DFT results

alpha-quartz SiO2, lithium interstitial defect complexed with substitutional nitrogen on the oxygen site, net spin 1 μB at charge -1 and 0 μB at charge -2, in a metastable form at charge -2 by HSE06 hybrid DFT (remark: one charge is never the lowest (negative U); the pair isn't bound at some charges; such values missed their lab check) → reorganisation energy λ for q = -1, starting at the q = -2 equilibrium geometry 2.29 eV, Huang-Rhys parameter for charge state -1, from the relaxed geometry of charge state -2 77, energy of the effective phonon mode at charge -1, 1D configuration coordinate for the -1/-2 transition 26 meV, energy of the effective phonon mode at charge -2, 1D configuration coordinate for the -1/-2 transition 43 meV, emission linewidth at 0 K for hole capture by the -2 charge state 0.74 eV
monoclinic ZrO2 (P21/c), substitutional gold on the zirconium site, net spin 1 μB at charge -2 and 0 μB at charge -3, in a metastable form at charge -2 by DD-r2SCAN (remark: it has rearranged away from the named sites; such values missed their lab check) → reorganisation energy λ for q = -2, starting at the q = -3 equilibrium geometry 1.72 eV, reorganisation energy λ for q = -3, starting at the q = -2 equilibrium geometry 1.72 eV
cubic diamond (C), substitutional zirconium dopant, net spin 1 μB at charge +1 and 0 μB at charge 0 by r2SCAN meta-GGA (remark: such values missed their lab check) → reorganisation energy λ for q = +1, starting at the q = 0 equilibrium geometry 0.20 eV, Huang-Rhys parameter for charge state +1, from the relaxed geometry of charge state 0 5.6, energy of the effective phonon mode at charge +1, 1D configuration coordinate for the +1/0 transition 36 meV, reorganisation energy λ for q = 0, starting at the q = +1 equilibrium geometry 0.28 eV, Huang-Rhys parameter for charge state 0, from the relaxed geometry of charge state +1 6.9, energy of the effective phonon mode at charge 0, 1D configuration coordinate for the +1/0 transition 40 meV
zinc-blende ZnS (F-43m), Cr on Zn's site, net spin 4 μB at charge 0 and 5 μB at charge -1 by HISS (remark: such values missed their lab check) → reorganisation energy λ for q = 0, starting at the q = -1 equilibrium geometry 0.29 eV, Huang-Rhys parameter for charge state 0, from the relaxed geometry of charge state -1 12, energy of the effective phonon mode at charge 0, 1D configuration coordinate for the 0/-1 transition 21 meV, reorganisation energy λ for q = -1, starting at the q = 0 equilibrium geometry 0.30 eV, Huang-Rhys parameter for charge state -1, from the relaxed geometry of charge state 0 12, energy of the effective phonon mode at charge -1, 1D configuration coordinate for the 0/-1 transition 21 meV
β-Si3N4, nitrogen-site vacancy complexed with substitutional oxygen on the nitrogen site, on the N site with 3 Si neighbours at a mean 1.73 Å and the N site with 3 Si neighbours at a mean 1.74 Å, net spin 0 μB at charge -2 and 1 μB at charge -3 by HSE06 hybrid DFT (remark: such values missed their lab check) → reorganisation energy λ for q = -2, starting at the q = -3 equilibrium geometry 1.02 eV, Huang-Rhys parameter for charge state -2, from the relaxed geometry of charge state -3 26, energy of the effective phonon mode at charge -2, 1D configuration coordinate for the -2/-3 transition 33 meV, reorganisation energy λ for q = -3, starting at the q = -2 equilibrium geometry 1.00 eV, Huang-Rhys parameter for charge state -3, from the relaxed geometry of charge state -2 24, energy of the effective phonon mode at charge -3, 1D configuration coordinate for the -2/-3 transition 36 meV
cubic Y2O3, substitutional chlorine on the oxygen site, net spin 1 μB at charge 0 and 2 μB at charge -1 by DD-r2SCAN (remark: such values missed their lab check) → reorganisation energy λ for q = 0, starting at the q = -1 equilibrium geometry 1.39 eV, Huang-Rhys parameter for charge state 0, from the relaxed geometry of charge state -1 36, energy of the effective phonon mode at charge 0, 1D configuration coordinate for the 0/-1 transition 34 meV, energy of the effective phonon mode at charge -1, 1D configuration coordinate for the 0/-1 transition 34 meV
α-GaN, gallium-site vacancy complexed with substitutional calcium on the gallium site, net spin 0 μB at charge 0 and 1 μB at charge -1 by DD-r2SCAN (remark: a lower electronic state was found; such values missed their lab check) → reorganisation energy λ for q = 0, starting at the q = -1 equilibrium geometry 1.00 eV, Huang-Rhys parameter for charge state 0, from the relaxed geometry of charge state -1 22, energy of the effective phonon mode at charge 0, 1D configuration coordinate for the 0/-1 transition 41 meV, reorganisation energy λ for q = -1, starting at the q = 0 equilibrium geometry 1.03 eV, Huang-Rhys parameter for charge state -1, from the relaxed geometry of charge state 0 24, energy of the effective phonon mode at charge -1, 1D configuration coordinate for the 0/-1 transition 39 meV
tetragonal SrTiO3 (I4/mcm), Mn on Ti's site, net spin 4 μB at charge -1 and 5 μB at charge -2 by DD-r2SCAN (remark: depends on the cell's size; may include a distortion of the host itself; from an extrapolated curve; such values missed their lab check) → reorganisation energy λ for q = -2, starting at the q = -1 equilibrium geometry 1.32 eV, Huang-Rhys parameter for charge state -2, from the relaxed geometry of charge state -1 33
bixbyite In2O3 (Ia-3), N on O's site, net spin 1 μB at charge +2 and 0 μB at charge +1 by DD-r2SCAN (remark: one charge is never the lowest (negative U); such values missed their lab check) → reorganisation energy λ for q = +2, starting at the q = +1 equilibrium geometry 1.30 eV, Huang-Rhys parameter for charge state +2, from the relaxed geometry of charge state +1 38, energy of the effective phonon mode at charge +2, 1D configuration coordinate for the +2/+1 transition 31 meV, reorganisation energy λ for q = +1, starting at the q = +2 equilibrium geometry 1.43 eV, Huang-Rhys parameter for charge state +1, from the relaxed geometry of charge state +2 38, energy of the effective phonon mode at charge +1, 1D configuration coordinate for the +2/+1 transition 35 meV
zincite (ZnO), substitutional selenium on the oxygen site, net spin 0 μB at charge +2 and 1 μB at charge +1 by HSE06 hybrid DFT (remark: from an extrapolated curve; such values missed their lab check) → reorganisation energy λ for q = +2, starting at the q = +1 equilibrium geometry 1.27 eV, reorganisation energy λ for q = +1, starting at the q = +2 equilibrium geometry 2.40 eV
diamond-cubic Ge, hydrogen interstitial defect complexed with a substitutional silicon dopant, net spin 0 μB at charge +1 and 1 μB at charge 0 by DD-r2SCAN (remark: one charge is never the lowest (negative U); from an extrapolated curve; such values missed their lab check) → reorganisation energy λ for q = 0, starting at the q = +1 equilibrium geometry 0.03 eV, Huang-Rhys parameter for charge state 0, from the relaxed geometry of charge state +1 1.8
4H-SiC, fluorine interstitial defect complexed with a silicon-site vacancy, on the hexagonal site of Si, net spin 1 μB at charge 0 and 2 μB at charge -1 by DD-r2SCAN (remark: the spin is unsure; may be a broken-symmetry spin state; such values missed their lab check) → reorganisation energy λ for q = 0, starting at the q = -1 equilibrium geometry 0.43 eV, Huang-Rhys parameter for charge state 0, from the relaxed geometry of charge state -1 9.0, energy of the effective phonon mode at charge 0, 1D configuration coordinate for the 0/-1 transition 42 meV, reorganisation energy λ for q = -1, starting at the q = 0 equilibrium geometry 0.28 eV, Huang-Rhys parameter for charge state -1, from the relaxed geometry of charge state 0 6.2, energy of the effective phonon mode at charge -1, 1D configuration coordinate for the 0/-1 transition 36 meV
wurtzite AlN, nitrogen-site vacancy complexed with substitutional beryllium on the aluminum site, net spin 1 μB at charge +1 and 0 μB at charge 0 by r2SCAN meta-GGA (remark: such values missed their lab check) → reorganisation energy λ for q = +1, starting at the q = 0 equilibrium geometry 1.03 eV, Huang-Rhys parameter for charge state +1, from the relaxed geometry of charge state 0 25, energy of the effective phonon mode at charge +1, 1D configuration coordinate for the +1/0 transition 36 meV, reorganisation energy λ for q = 0, starting at the q = +1 equilibrium geometry 1.15 eV, Huang-Rhys parameter for charge state 0, from the relaxed geometry of charge state +1 24, energy of the effective phonon mode at charge 0, 1D configuration coordinate for the +1/0 transition 43 meV
cubic ZnTe, tellurium-site vacancy, net spin 0 μB at charge +2 and 1 μB at charge +1 by DD-r2SCAN (remark: one charge is never the lowest (negative U); such values missed their lab check) → reorganisation energy λ for q = +2, starting at the q = +1 equilibrium geometry 0.98 eV, reorganisation energy λ for q = +1, starting at the q = +2 equilibrium geometry 0.61 eV
hexagonal La2O3 (P-3m1), substitutional cobalt on the lanthanum site, net spin 5 μB at charge +1 and 4 μB at charge 0 by r2SCAN meta-GGA (remark: such values missed their lab check) → reorganisation energy λ for q = +1, starting at the q = 0 equilibrium geometry 0.87 eV, Huang-Rhys parameter for charge state +1, from the relaxed geometry of charge state 0 23, energy of the effective phonon mode at charge +1, 1D configuration coordinate for the +1/0 transition 31 meV, reorganisation energy λ for q = 0, starting at the q = +1 equilibrium geometry 0.95 eV, Huang-Rhys parameter for charge state 0, from the relaxed geometry of charge state +1 26, energy of the effective phonon mode at charge 0, 1D configuration coordinate for the +1/0 transition 30 meV
ordered Hf0.5Zr0.5O2 (Pc), substitutional gold on the hafnium site, net spin 1 μB at charge -4 and 0 μB at charge -5, in a metastable form at charge -4 by DD-r2SCAN (remark: one charge is never the lowest (negative U); it has rearranged away from the named sites; an unsure charge correction; such values missed their lab check) → reorganisation energy λ for q = -4, starting at the q = -5 equilibrium geometry 1.08 eV, Huang-Rhys parameter for charge state -4, from the relaxed geometry of charge state -5 44, energy of the effective phonon mode at charge -4, 1D configuration coordinate for the -4/-5 transition 20 meV, reorganisation energy λ for q = -5, starting at the q = -4 equilibrium geometry 1.15 eV, Huang-Rhys parameter for charge state -5, from the relaxed geometry of charge state -4 44, energy of the effective phonon mode at charge -5, 1D configuration coordinate for the -4/-5 transition 21 meV
rutile TiO2, substitutional molybdenum on the titanium site, net spin 2 μB at charge 0 and 3 μB at charge -1, in a metastable form at charge 0 by HSE06 hybrid DFT (remark: depends on the cell's size; such values missed their lab check) → reorganisation energy λ for q = 0, starting at the q = -1 equilibrium geometry 0.75 eV, Huang-Rhys parameter for charge state 0, from the relaxed geometry of charge state -1 20, energy of the effective phonon mode at charge 0, 1D configuration coordinate for the 0/-1 transition 28 meV, reorganisation energy λ for q = -1, starting at the q = 0 equilibrium geometry 0.67 eV, Huang-Rhys parameter for charge state -1, from the relaxed geometry of charge state 0 19, energy of the effective phonon mode at charge -1, 1D configuration coordinate for the 0/-1 transition 26 meV
monoclinic Ga2O3, oxygen-site vacancy complexed with substitutional sulfur on the oxygen site, on the O site with 3 Ga neighbours at a mean 1.91 Å and the O site with 4 Ga neighbours at a mean 2.01 Å, net spin 1 μB at charge +3 and 0 μB at charge +2 by HSE06 hybrid DFT (remark: one charge is never the lowest (negative U); the same atoms are lower as another defect; the pair isn't bound at some charges; such values missed their lab check) → reorganisation energy λ for q = +3, starting at the q = +2 equilibrium geometry 0.99 eV, Huang-Rhys parameter for charge state +3, from the relaxed geometry of charge state +2 26, energy of the effective phonon mode at charge +3, 1D configuration coordinate for the +3/+2 transition 31 meV, reorganisation energy λ for q = +2, starting at the q = +3 equilibrium geometry 1.42 eV, Huang-Rhys parameter for charge state +2, from the relaxed geometry of charge state +3 34, energy of the effective phonon mode at charge +2, 1D configuration coordinate for the +3/+2 transition 38 meV
zinc-blende GaAs (F-43m), N on As's site next to a vacancy of As, net spin 1 μB at charge 0 and 0 μB at charge -1, in a metastable form at charge 0 by r2SCAN meta-GGA (remark: one charge is never the lowest (negative U); such values missed their lab check) → reorganisation energy λ for q = -1, starting at the q = 0 equilibrium geometry 0.53 eV
hexagonal GeO2, germanium-site vacancy, net spin 0 μB at charge -2 and 1 μB at charge -3, in a metastable form at charge -2 by HSE06 hybrid DFT (remark: a lower electronic state was found; one charge is never the lowest (negative U); an unsure charge correction; such values missed their lab check) → reorganisation energy λ for q = -2, starting at the q = -3 equilibrium geometry 4.50 eV
orthorhombic Sb2Se3, substitutional platinum on the antimony site, on the 4c site with 6 Se neighbours at a mean 2.95 Å by r2SCAN+rVV10 with HSE06 band edges (remark: unreliable, as a larger cell changes the relaxation energy greatly) → lattice relaxation energy for electron capture by the +3 charge state 0.31 eV, average vibrational quantum for electron capture by a centre of charge +3 14 meV
corundum (Al2O3), substitutional tantalum on the aluminum site, net spin 3 μB at charge -1 and 2 μB at charge -2 by DD-r2SCAN (remark: from an extrapolated curve; such values missed their lab check) → reorganisation energy λ for q = -2, starting at the q = -1 equilibrium geometry 2.62 eV
sinoite (Si2N2O), substitutional antimony on the silicon site, net spin 1 μB at charge 0 and 0 μB at charge -1 by r2SCAN meta-GGA (remark: such values missed their lab check) → reorganisation energy λ for q = 0, starting at the q = -1 equilibrium geometry 1.18 eV, Huang-Rhys parameter for charge state 0, from the relaxed geometry of charge state -1 39, energy of the effective phonon mode at charge 0, 1D configuration coordinate for the 0/-1 transition 25 meV, reorganisation energy λ for q = -1, starting at the q = 0 equilibrium geometry 1.30 eV, Huang-Rhys parameter for charge state -1, from the relaxed geometry of charge state 0 37, energy of the effective phonon mode at charge -1, 1D configuration coordinate for the 0/-1 transition 30 meV
diamond cubic Si, nickel interstitial defect complexed with a substitutional indium dopant, net spin 0 μB at charge +1 and 1 μB at charge 0 by DD-r2SCAN (remark: such values missed their lab check) → reorganisation energy λ for q = +1, starting at the q = 0 equilibrium geometry 0.07 eV, Huang-Rhys parameter for charge state +1, from the relaxed geometry of charge state 0 3.1, energy of the effective phonon mode at charge +1, 1D configuration coordinate for the +1/0 transition 23 meV, reorganisation energy λ for q = 0, starting at the q = +1 equilibrium geometry 0.08 eV, Huang-Rhys parameter for charge state 0, from the relaxed geometry of charge state +1 3.3, energy of the effective phonon mode at charge 0, 1D configuration coordinate for the +1/0 transition 24 meV